Computed values

PtMn2Ni2 in P4/n, 2 + 2 superlattice; DFT-PBEsol; electronic density of states near the Fermi level (within about 0.4 eV): 1.427 states/eV per atom
orthorhombic CuSr<sub>2</sub>O<sub>3</sub> in Immm, #71; DFT-r2SCAN; electronic density of states near the Fermi level (within about 0.4 eV): 0.122 states/eV per atom